Formula; Symmetry; System; Method; Remark; Formation energy with Fermi level in mid gap [eV]
Y₂SiO₅ (yttrium oxyorthosilicate); P2₁/c, #14; Siᵢ, under the most favorable growth conditions for the defect; r2SCAN with HSE06 band edges; further charges may be stable; 2.72